## Cu (Fm-3m), solute Mn on the (100) surface, unreconstructed, with the step along [011], on the vicinal (9 -1 1) surface with terraces 11.4 Å wide, one Mn per 7.6 Å of step, with Mn attached to the step as an adatom
PBEsol results
remark: converged only to about 0.04 eV
ΔΦ relative to the clean surface: -0.28 eV